Simulation summary

OsSrBaH6 [F-43m, No. 216]; HISS; atomic volume 13.3 Å3/atom
TaSiSb [P4/nmm]; TASK; density of states N(E) averaged over approximately E_F ± 0.2 eV 0.169 states/eV per atom
CuSiAsO [R3m]; HLE17; computed smallest direct gap 1.632 eV
Sr4HfPbO8 [P2/m], +4.5% shear strain between [001] and [010]; r²SCAN+SOC; strain energy per atom 6.133 meV per atom; shear stress component 2.866 GPa
ordered Mg0.125Hg0.25Zn0.625Se [P3m1, No. 156]; DFT-r2SCAN (remark: without LO-TO splitting); maximum zone-center phonon frequency (no LO-TO splitting) 325 cm^-1
Nb7Ti [P4/mmm, No. 123]; DFT-HSE06 (remark: without LO-TO splitting); maximum zone-center phonon frequency (no LO-TO splitting) 222 cm^-1
WSSe [P-6m2, No. 187], +1.2% shear strain between [1-100] and [0001]; GFN1-xTB (tight binding) (remark: doubtful: it relaxed to a cell whose proportions differ from the given one's by over 8%); strain energy per atom 0.122 meV per atom; shear stress component 0.183 GPa
BiZnSrH [P3m1, No. 156]; DD-PBE0; computed E_gap 0.77 eV
GaAuS2 [R-3m, No. 166]; DFT (LDA); atomic volume 19.5 Å3/atom
Ti3Si [Pm-3n, No. 223]; r²SCAN+rVV10; atomic volume 15.4 Å3/atom
SnCs2Cl2I2 [I4/mmm, No. 139], +1.6% biaxial strain in the (100) plane, other dimensions held; DFT-PBEsol; strain energy per atom 2.126 meV per atom; average in-plane normal stress (+ tensile, − compressive) 0.535 GPa
In2MgGeN4 [Pm, No. 6]; SevenNet-0 (machine-learned potential); formation energy -0.19 eV/atom